{"compound": "V2Ir9Cu", "space_group": "P4/mmm, #123", "system": "neutral Ir vacancy (site 3 of 4), vs. pure elements, 48 atoms/cell", "method": "DFT (r2SCAN)", "formation energy E_f [eV]": 2.7}
{"compound": "ordered CaIrGa0.5Al0.5", "space_group": "C2/c, #15", "system": "Ag substituting for Ir, 1/8 substitution", "method": "DFT (PBEsol)", "N(E) within ~0.4 eV of EF [states/eV per atom]": 0.452}